First-principles data

Task: estimate the PBEsol + Boltzmann transport with a constant mean free path result for low-temperature covellite (copper(II) sulphide) (r2SCAN-relaxed structure, a < b < c) (remark: the same calculation in r2SCAN missed its lab check; so anisotropic that a polycrystal's value can lie far from the mean).
Answer: ordinary weak-field Hall coefficient at 295 K (negative if electron-like) (field along a) 3.45 ×10⁻¹⁰ m³/C, ordinary weak-field Hall coefficient at 295 K (negative if electron-like) (field along b) 4.27 ×10⁻¹⁰ m³/C, ordinary weak-field Hall coefficient at 295 K (negative if electron-like) (field along c) 6.53 ×10⁻¹⁰ m³/C and ordinary weak-field Hall coefficient at 295 K (negative if electron-like) (averaged over directions) 4.75 ×10⁻¹⁰ m³/C

Q: What does r²SCAN + Boltzmann transport with a constant mean free path give for fully lithiated graphite (LiC$_{6}$) (r2SCAN-relaxed structure) (remark: this method missed its lab check; so anisotropic that a polycrystal's value can lie far from the mean)?
A: The ordinary weak-field Hall coefficient at 295 K (negative if electron-like) (field along a) is -3.87 ×10⁻¹⁰ m³/C, the ordinary weak-field Hall coefficient at 295 K (negative if electron-like) (field along c) is 0.001 ×10⁻¹⁰ m³/C and the ordinary weak-field Hall coefficient at 295 K (negative if electron-like) (averaged over directions) is -2.58 ×10⁻¹⁰ m³/C.

Q: What does LAK + Boltzmann transport with a constant mean free path give for Zr2PdSb3 in P-4m2 (r2SCAN structure) (remark: the same calculation in r2SCAN missed its lab check; a component's sign depends on the scattering that is assumed; so anisotropic that a polycrystal's value can lie far from the mean)?
A: The ordinary weak-field Hall coefficient at 295 K (negative if electron-like) (field along a) is 4.52 ×10⁻¹⁰ m³/C, the ordinary weak-field Hall coefficient at 295 K (negative if electron-like) (field along c) is 0.979 ×10⁻¹⁰ m³/C and the ordinary weak-field Hall coefficient at 295 K (negative if electron-like) (averaged over directions) is 3.34 ×10⁻¹⁰ m³/C.

Task: estimate the HSE06 + Boltzmann transport with a constant mean free path result for Pb$_{3}$Ca$_{5}$ in P6$_{3}$/mcm (r2SCAN-relaxed structure) (remark: the same calculation in r2SCAN missed its lab check; so anisotropic that a polycrystal's value can lie far from the mean).
Answer: ordinary weak-field Hall coefficient at 295 K (negative if electron-like) (field along a) -0.986 ×10⁻¹⁰ m³/C, ordinary weak-field Hall coefficient at 295 K (negative if electron-like) (field along c) -36.4 ×10⁻¹⁰ m³/C and ordinary weak-field Hall coefficient at 295 K (negative if electron-like) (averaged over directions) -12.8 ×10⁻¹⁰ m³/C